Calculated properties

C14H16N2S (P-1) by r²SCAN+rVV10 -> bulk modulus 10 GPa
barium manganese platinum oxide Ba2MnPtO6 (P-3m1) by r²SCAN+U -> magnitude of the Mn quadrupole coupling constant 4.36 MHz, highest nuclear quadrupole resonance frequency of manganese 1.31 MHz, main component V_zz of the EFG tensor at O -10.1 ×10²¹ V/m², EFG asymmetry parameter η at the O site 0.87, magnitude of the O quadrupole coupling constant 6.28 MHz, highest nuclear quadrupole resonance frequency of oxygen 1.70 MHz